DFT results

rock-salt SiC (Fm-3m) by DFT (PBE) (remark: doubtful: it includes the strain energy of another functional's geometry) → relative energy vs. the P63mc polymorph 738.8 meV/atom
molybdenum mononitride (P6_3mc), wurtzite starting geometry by PET-OMAD-S (machine-learned potential) → relative energy vs. the P63mc polymorph 316.9 meV/atom
cubic zinc sulphide by DFT (PBE) → relative energy vs. the P63mc polymorph -1.44 meV/atom